DFT results

Within PET-OMat-S (machine-learned potential), ZrCu5 (F-43m) is found to have a formation energy of -0.13 eV/atom. Within DFT-PBE, BaIr2B2 (I4/mmm) is found to have a formation energy of -0.51 eV/atom. Within LAK, orthorhombic V3Ga (Cmmm, orthorhombic) is found to have a formation energy of -0.14 eV/atom. Within rev-vdW-DF2, tetragonal ZnSn3O4 (P4mm, tetragonal) is found to have a formation energy of -1.36 eV/atom. orthorhombic TaSb2VO10 (Amm2, orthorhombic) was studied in DFT-PBEsol, where its formation energy equals -1.86 eV/atom. Within revPBE, trigonal Hf3Ta3C4 (P3m1, trigonal) (remark: doubtful: it includes the strain energy of another functional's geometry) is found to have a formation energy of -0.56 eV/atom. Within r2SCAN+D3(BJ), tetragonal SnCdO2 (P4mm, tetragonal) is found to have a formation energy of -1.15 eV/atom. Within SCAN, monoclinic ordered AlAs0.75Sb0.25 (Cm, monoclinic) (remark: doubtful: it includes the strain energy of another functional's geometry) is found to have a formation energy of -0.46 eV/atom. Within LAK, MgSnO2 (P4mm) (remark: doubtful: it includes the strain energy of another functional's geometry) is found to have a formation energy of -1.99 eV/atom. Within PBE+U, monoclinic MnZn2Ta2O8 (C2/c, monoclinic) is found to have a formation energy of -2.68 eV/atom. orthorhombic AgGaSSe (I212121, orthorhombic) was studied in SevenNet-0 (machine-learned potential), where its formation energy equals -0.48 eV/atom. Within DFT-PBEsol, Mo3Cr3Ge2 (R32) is found to have a formation energy of -0.14 eV/atom. Within TPSS, tetragonal AlAsO4 (I-4, tetragonal) is found to have a formation energy of -2.01 eV/atom. In the lab, AlAsO4 (P3121) shows a formation enthalpy of -1431.1 kJ/mol (298.15 K). Within BLYP, trigonal ordered CdSe0.5Te0.5 (P3m1, trigonal) is found to have a formation energy of -0.61 eV/atom. Within DFT-PBE, trigonal Ge3C (P3m1, trigonal) is found to have a formation energy of 0.59 eV/atom. hexagonal WSi2 was studied in DFT-PBEsol (remark: doubtful: it includes the strain energy of another functional's geometry), where its formation energy equals -0.37 eV/atom. In the lab, WSi2 (tetragonal, I4/mmm) shows a formation enthalpy of -22.4 kcal/mol, or -0.324 eV/atom.